{"formula": "bare Ir(111)", "case": "Si atom (in C6H14NSi; bonded to N, and to 3 Ir of the surface) of reacted SiH3(NiPr2) (split into C6H14NSi (on Ir) and 3 × H (on Ir)), coverage 0.98 per nm²", "xc": "r²SCAN+rVV10", "remark": "other products may be lower", "bond length d(Si-N) [Å]": 1.68, "length of the shortest bond from silicon to surface iridium [Å]": 2.29, "maximum bond length r_max(Si–Ir_surf) [Å]": 2.35, "vertical distance above the highest heavy atom of the adsorbate-free surface [Å]": 1.8}
{"formula": "Ru(0001)-p(2×2)-O (θ = 1/4, hcp sites)", "case": "Si atom (in C2H6NSi; bonded to N, and to 3 Ru of the surface) of reacted SiH3(NMe2) (split into C2H7NSi (on Ru) and 2 × H (on Ru)), surface coverage 0.99 nm⁻²", "xc": "r²SCAN+rVV10", "remark": "other products may be lower", "bond length d(Si-N) [Å]": 1.68, "length of the shortest bond from silicon to surface ruthenium [Å]": 2.33, "maximum bond length r_max(Si–Ru_surf) [Å]": 2.34, "vertical distance above the highest heavy atom of the adsorbate-free surface [Å]": 0.6}